Calculations on Sn on Ga's site with added H (charge +2; 1.1 Å into the amorphous InGaZnO4 from the interface; nearest its centre are O at 0.9 Å, H at 1.2 Å and Sn at 1.2 Å) in a stack of amorphous InGaZnO<sub>4</sub> with an amorphous Al<sub>2</sub>O<sub>3</sub> overlayer with PBEsol on HSE06 geometries (remark: atoms' shifts narrowly missed their lab check; one small model of the interface; includes a wider rearrangement of the stack) yield an initial-state O 1s core-level shift (CLS) in binding energy due to the defect for a single atom at 3.1 Å from its centre (lower in value of 2 inequivalent sites there) of 0.26 eV, a change in O 1s binding energy on introducing the defect (initial-state model, single atom, higher in value of 2 kinds of site 3.1 Å from the defect centre) of 0.45 eV, an initial-state O 1s core-level shift (CLS) in binding energy due to the defect for a single atom at 3.2 Å from its centre (lower in value of 2 inequivalent sites there) of 0.06 eV, a change in O 1s binding energy on introducing the defect (initial-state model, single atom, higher in value of 2 kinds of site 3.2 Å from the defect centre) of 0.44 eV, an initial-state contribution to the defect-induced O 1s binding-energy shift of an atom 3.3 Å from the defect's center of 0.51 eV and an initial-state contribution to the defect-induced Zn 2p binding-energy shift of an atom 3.5 Å from the defect's center of 0.31 eV. With PBEsol on HSE06 geometries, we obtain for a Ga dangling bond (backed by two As and one O) with added Cl (charge 0; 0.1 Å into the In0.5Ga0.5As from the interface; nearest its centre are Cl at 1.1 Å, Ga at 1.1 Å and O at 2.6 Å) in a stack of overlayer of Al<sub>2</sub>O<sub>3</sub> on (001)-oriented In<sub>0.5</sub>Ga<sub>0.5</sub>As terminated by cations (remark: atoms' shifts narrowly missed their lab check; one small model of the interface; the alloy is an ordered stand-in) an initial-state contribution to the defect-induced O 1s binding-energy shift of an atom 3.5 Å from the defect's center of -0.06 eV, an initial-state contribution to the defect-induced Al 2p binding-energy shift of an atom 3.7 Å from the defect's center of 0.00 eV, an initial-state contribution to the defect-induced O 1s binding-energy shift of an atom 3.9 Å from the defect's center of -0.19 eV, an initial-state contribution to the defect-induced In 3d binding-energy shift of an atom 3.9 Å from the defect's center of -0.06 eV, an initial-state contribution to the defect-induced O 1s binding-energy shift of an atom 4.0 Å from the defect's center of -0.03 eV and an initial-state contribution to the defect-induced Al 2p binding-energy shift of an atom 4.2 Å from the defect's center of -0.09 eV. With PBEsol on HSE06 geometries, we obtain for an O vacancy with added F (charge +1; 5.7 Å into the amorphous SiO2 from the interface; nearest its centre are F at 0.2 Å, Si at 1.6 Å and O at 2.5 Å) in a stack of amorphous InGaZnO<sub>4</sub> with an amorphous SiO<sub>2</sub> overlayer (remark: atoms' shifts narrowly missed their lab check; one small model of the interface) an initial-state contribution to the defect-induced O 1s binding-energy shift of an atom 3.9 Å from the defect's center of 0.16 eV, an initial-state contribution to the defect-induced O 1s binding-energy shift of an atom 4.0 Å from the defect's center of -0.01 eV, an initial-state contribution to the defect-induced Si 2p binding-energy shift of an atom 4.0 Å from the defect's center of 0.20 eV, an initial-state contribution to the defect-induced Si 2p binding-energy shift of an atom 4.1 Å from the defect's center of 0.10 eV, an initial-state contribution to the defect-induced O 1s binding-energy shift of an atom 4.2 Å from the defect's center of 0.09 eV and an initial-state contribution to the defect-induced Si 2p binding-energy shift of an atom 4.3 Å from the defect's center of 0.05 eV. Calculations on interstitial H (charge +1; 1.0 Å into the amorphous InGaZnO4 from the interface; nearest its centre are H at 0.0 Å, O at 1.0 Å and O at 2.0 Å) in a stack of amorphous InGaZnO<sub>4</sub> with an amorphous HfO<sub>2</sub> overlayer with PBEsol on HSE06 geometries (remark: atoms' shifts narrowly missed their lab check; one small model of the interface) yield an initial-state contribution to the defect-induced O 1s binding-energy shift of an atom 2.7 Å from the defect's center of 0.07 eV, an initial-state contribution to the defect-induced Zn 2p binding-energy shift of an atom 2.7 Å from the defect's center of 0.20 eV, an initial-state contribution to the defect-induced Hf 4f binding-energy shift of an atom 2.8 Å from the defect's center of 0.31 eV, an initial-state contribution to the defect-induced Hf 4f binding-energy shift of an atom 2.9 Å from the defect's center of 0.31 eV, an initial-state contribution to the defect-induced O 1s binding-energy shift of an atom 2.9 Å from the defect's center of 0.17 eV and a defect-induced O 1s BE shift without final-state effects (mean of 2 atoms 3.0 Å from the defect center) of 0.13 eV. Calculations on an O vacancy (charge +2; 1.7 Å into the amorphous SiO2 from the interface at the N face (000-1) of GaN; nearest its centre are O at 0.8 Å, Si at 1.5 Å and Ga at 1.8 Å) in a stack of slab of GaN with SiO<sub>2</sub>-covered polar faces with PBEsol on HSE06 geometries (remark: atoms' shifts narrowly missed their lab check; one small model of the interface; atoms move off their sites) yield an initial-state contribution to the defect-induced O 1s binding-energy shift of an atom 0.8 Å from the defect's center of 3.73 eV, an initial-state contribution to the defect-induced Si 2p binding-energy shift of an atom 1.5 Å from the defect's center of 2.14 eV, an initial-state contribution to the defect-induced Ga 2p binding-energy shift of an atom 1.8 Å from the defect's center of 2.63 eV, an initial-state contribution to the defect-induced O 1s binding-energy shift of an atom 2.2 Å from the defect's center of 1.63 eV, an initial-state contribution to the defect-induced O 1s binding-energy shift of an atom 2.3 Å from the defect's center of 2.90 eV and an initial-state contribution to the defect-induced Si 2p binding-energy shift of an atom 2.6 Å from the defect's center of 2.01 eV. Calculations on a C vacancy (charge 0; 0.8 Å into the 4H-SiC from the interface; nearest its centre are O at 0.4 Å, Si at 1.7 Å and Si at 1.9 Å) in a stack of SiO2 on 4H-SiC(11-20) with PBEsol on HSE06 geometries (remark: atoms' shifts narrowly missed their lab check; one small model of the interface; atoms move off their sites) yield an initial-state contribution to the defect-induced O 1s binding-energy shift of an atom 0.4 Å from the defect's center of 1.06 eV, an initial-state contribution to the defect-induced Si 2p binding-energy shift of an atom 1.7 Å from the defect's center of 0.59 eV, a defect-induced Si 2p BE shift without final-state effects (mean of 2 atoms 1.9 Å from the defect center) of 0.73 eV, an initial-state contribution to the defect-induced O 1s binding-energy shift of an atom 2.1 Å from the defect's center of -1.00 eV, an initial-state contribution to the defect-induced O 1s binding-energy shift of an atom 2.6 Å from the defect's center of 0.22 eV and an initial-state contribution to the defect-induced O 1s binding-energy shift of an atom 2.7 Å from the defect's center of 0.14 eV. Calculations on an O vacancy (charge +2; 6.4 Å into the amorphous HfO2 from the interface; nearest its centre are O at 0.2 Å, Hf at 2.0 Å and Hf at 2.2 Å) in a stack of HfO<sub>2</sub> (amorphous) on WSe<sub>2</sub> (monolayer) with PBEsol on HSE06+D3(BJ) geometries (remark: atoms' shifts narrowly missed their lab check; one small model of the interface; includes a wider rearrangement of the stack; an unsure alignment; atoms move off their sites; the defect has rebonded away from its first site) yield an initial-state contribution to the defect-induced O 1s binding-energy shift of an atom 0.2 Å from the defect's center of 0.28 eV, an initial-state contribution to the defect-induced Hf 4f binding-energy shift of an atom 2.0 Å from the defect's center of 0.38 eV, an initial-state Hf 4f core-level shift (CLS) in binding energy due to the defect for a single atom at 2.2 Å from its centre (lower in value of 2 inequivalent sites there) of 0.28 eV, a change in Hf 4f binding energy on introducing the defect (initial-state model, single atom, higher in value of 2 kinds of site 2.2 Å from the defect centre) of 0.41 eV, an initial-state contribution to the defect-induced O 1s binding-energy shift of an atom 2.6 Å from the defect's center of 0.29 eV and an initial-state O 1s core-level shift (CLS) in binding energy due to the defect for a single atom at 2.7 Å from its centre (lower in value of 2 inequivalent sites there) of 0.06 eV. Calculations on an O vacancy (charge +2; 0.4 Å into the orthorhombic Hf0.5Zr0.5O2 from the interface; nearest its centre are O at 2.2 Å, O at 2.3 Å and O at 2.3 Å) in a stack of orthorhombic Hf0.5Zr0.5O2(100) on amorphous SiO2 with PBEsol on HSE06 geometries (remark: atoms' shifts narrowly missed their lab check; one small model of the interface; the alloy is an ordered stand-in) yield an initial-state contribution to the defect-induced O 1s binding-energy shift of an atom 2.2 Å from the defect's center of 0.62 eV, an initial-state O 1s core-level shift (CLS) in binding energy due to the defect for a single atom at 2.3 Å from its centre (lower in value of 2 inequivalent sites there) of 0.50 eV, a change in O 1s binding energy on introducing the defect (initial-state model, single atom, higher in value of 2 kinds of site 2.3 Å from the defect centre) of 0.59 eV, an initial-state contribution to the defect-induced Zr 3d binding-energy shift of an atom 2.3 Å from the defect's center of 0.56 eV, an initial-state contribution to the defect-induced Hf 4f binding-energy shift of an atom 2.4 Å from the defect's center of 0.27 eV and an initial-state contribution to the defect-induced O 1s binding-energy shift of an atom 2.5 Å from the defect's center of 0.32 eV. With PBEsol on HSE06 geometries, we obtain for interstitial H (charge -1; 1.0 Å into the amorphous SiO2 from the interface; nearest its centre are H at 0.0 Å, Si at 1.5 Å and O at 2.5 Å) in a stack of film of SiO<sub>2</sub> on (001) Si<sub>0.5</sub>Ge<sub>0.5</sub> fully strained to Si (remark: atoms' shifts narrowly missed their lab check; one small model of the interface; the alloy is an ordered stand-in; includes a wider rearrangement of the stack; atoms move off their sites) an initial-state contribution to the defect-induced O 1s binding-energy shift of an atom 3.0 Å from the defect's center of -0.14 eV, an initial-state contribution to the defect-induced Si 2p binding-energy shift of an atom 3.1 Å from the defect's center of -0.16 eV, an initial-state contribution to the defect-induced Si 2p binding-energy shift of an atom 3.2 Å from the defect's center of -0.31 eV, an initial-state contribution to the defect-induced O 1s binding-energy shift of an atom 3.2 Å from the defect's center of -0.05 eV, an initial-state contribution to the defect-induced Si 2p binding-energy shift of an atom 3.5 Å from the defect's center of -0.15 eV and an initial-state contribution to the defect-induced O 1s binding-energy shift of an atom 3.5 Å from the defect's center of -0.20 eV. With PBEsol on HSE06 geometries, we obtain for interstitial H (charge -1; 2.9 Å into the amorphous HfO2 from the interface; nearest its centre are H at 0.0 Å, Hf at 1.9 Å and Hf at 2.1 Å) in a stack of amorphous HfO2 on amorphous SiO2 (remark: atoms' shifts narrowly missed their lab check; one small model of the interface; includes a wider rearrangement of the stack) an initial-state O 1s core-level shift (CLS) in binding energy due to the defect for a single atom at 2.4 Å from its centre (lower in value of 2 inequivalent sites there) of -0.26 eV, a change in O 1s binding energy on introducing the defect (initial-state model, single atom, higher in value of 2 kinds of site 2.4 Å from the defect centre) of 0.43 eV, an initial-state contribution to the defect-induced O 1s binding-energy shift of an atom 2.6 Å from the defect's center of 0.04 eV, an initial-state contribution to the defect-induced O 1s binding-energy shift of an atom 2.9 Å from the defect's center of 0.00 eV, an initial-state contribution to the defect-induced O 1s binding-energy shift of an atom 3.3 Å from the defect's center of -0.23 eV and an initial-state contribution to the defect-induced Hf 4f binding-energy shift of an atom 3.3 Å from the defect's center of -0.45 eV. With PBEsol on HSE06 geometries, we obtain for an O vacancy with 2 N in place of 2 O beside it (charge +6; 0.7 Å into the amorphous In2O3 from the interface; nearest its centre are O at 1.1 Å, Hf at 1.2 Å and N at 2.1 Å) in a stack of amorphous In<sub>2</sub>O<sub>3</sub> with an amorphous HfO<sub>2</sub> overlayer (remark: atoms' shifts narrowly missed their lab check; one small model of the interface; includes a wider rearrangement of the stack; an unsure alignment; atoms move off their sites; the defect has rebonded away from its first site) an initial-state contribution to the defect-induced O 1s binding-energy shift of an atom 2.8 Å from the defect's center of 3.22 eV, an initial-state In 3d core-level shift (CLS) in binding energy due to the defect for a single atom at 2.9 Å from its centre (lower in value of 2 inequivalent sites there) of 0.85 eV, a change in In 3d binding energy on introducing the defect (initial-state model, single atom, higher in value of 2 kinds of site 2.9 Å from the defect centre) of 1.30 eV, an initial-state contribution to the defect-induced In 3d binding-energy shift of an atom 3.1 Å from the defect's center of -0.06 eV, an initial-state contribution to the defect-induced O 1s binding-energy shift of an atom 3.5 Å from the defect's center of 0.55 eV and an initial-state contribution to the defect-induced Hf 4f binding-energy shift of an atom 3.6 Å from the defect's center of 0.38 eV. With PBEsol on r²SCAN geometries, we obtain for Cl on O's site (2.2 Å into the monoclinic HfO2(001) from the electrode's outer plane; nearest its centre are Cl at 0.0 Å, Ta at 2.5 Å and Hf at 2.5 Å) in a stack of monoclinic HfO2(001) between TaN(001) electrodes (remark: atoms' shifts narrowly missed their lab check; one small model of the interface; the stack has a lower, rebuilt form) an initial-state contribution to the defect-induced O 1s binding-energy shift of an atom 2.9 Å from the defect's center of 0.03 eV, an initial-state contribution to the defect-induced N 1s binding-energy shift of an atom 2.9 Å from the defect's center of 0.16 eV, an initial-state O 1s core-level shift (CLS) in binding energy due to the defect for a single atom at 3.1 Å from its centre (lower in value of 2 inequivalent sites there) of 0.14 eV, a change in O 1s binding energy on introducing the defect (initial-state model, single atom, higher in value of 2 kinds of site 3.1 Å from the defect centre) of 0.44 eV, an initial-state contribution to the defect-induced Hf 4f binding-energy shift of an atom 3.2 Å from the defect's center of -0.08 eV and an initial-state contribution to the defect-induced N 1s binding-energy shift of an atom 3.4 Å from the defect's center of 0.07 eV.